We ran PBEsol on neutral antisite Co on the Al sublattice (12-fold site) in Al5CoHf (space group P4/mmm) (28-atom supercell, elemental reference states) and found that its E_form is -0.60 eV.
We ran optPBE-vdW on a neutral vacant Ba site in Al4ZnAg3Ba2 (space group P-4m2) (40-atom supercell, elemental reference states) (remark: doubtful: it includes the strain energy of another functional's geometry) and found that its E_form is 2.74 eV.
When a neutral vacant Cu site in Al2CuPd (space group P4/mmm) (32-atom supercell, elemental reference states) is calculated with HSE06 (remark: doubtful: it includes the strain energy of another functional's geometry), the E_form is 0.51 eV.
We ran HSE06 on neutral antisite Nb on the Ta sublattice (site 1 of 2) in W4NbTa3 (space group Pmmm) (32-atom supercell, elemental reference states) (remark: doubtful: it includes the strain energy of another functional's geometry) and found that its E_form is 0.12 eV.
When a neutral Ba vacancy (site 2 of 2) in 6H-BaFeO3 (space group P63/mmc) (30-atom cell, from the pure elements) is calculated with r2SCAN (remark: doubtful), the E_form is 8.03 eV.
When a neutral vacant Zn site in In3Zn2 (space group P63/mmc) (Zn-rich case, periodic cell with 30 atoms) is calculated with r2SCAN (remark: doubtful), the E_form is 0.38 eV.
When a neutral vacant Al site (site 2 of 3) in Al4ZnCu3La2 (space group P-4m2) (30-atom supercell, elemental reference states) is calculated with PET-OMat-S (machine-learned potential), the E_form is 2.07 eV.
When a neutral Mg vacancy (site 1 of 3) in Mg5Ag6Al (space group C2/m) (24-atom cell, from the pure elements) is calculated with r²SCAN+D3(BJ)-ATM, the E_form is 1.38 eV.